Computed values

HSE06 + transition-state theory with r2SCAN prefactors run on H interstitial in amorphous In-Si-O (In:Si = 5:1), mean over samples (remark: a learned potential made the glass; the activation energy is too high, to judge by measurements on In-Ga-Zn oxides) finished: log10 of the defect's diffusivity in cm²/s (at 100 °C, Fermi level at the conduction band minimum, with trapping at charge -1) = -19.2, log10 of the defect's diffusivity in cm²/s (at 200 °C, Fermi level at the conduction band minimum, with trapping at charge -1) = -15.4, log10 of the defect's diffusivity in cm²/s (at 300 °C, Fermi level at the conduction band minimum, with trapping at charge -1) = -13.0, log10 of the defect's diffusivity in cm²/s (at 400 °C, Fermi level at the conduction band minimum, with trapping at charge -1) = -11.2
HSE06 (relaxed in HSE06) + transition-state theory with r2SCAN prefactors run on H interstitial in amorphous In-Hf-O (In:Hf = 5:1), 155-atom sample no. 2 (remark: a learned potential made the glass; the activation energy is too high, to judge by measurements on In-Ga-Zn oxides) finished: log10 of the defect's diffusivity in cm²/s (charge +1, at 100 °C) = -16.7, log10 of the defect's diffusivity in cm²/s (charge +1, at 200 °C) = -13.5, log10 of the defect's diffusivity in cm²/s (charge +1, at 300 °C) = -11.4, log10 of the defect's diffusivity in cm²/s (charge +1, at 400 °C) = -9.9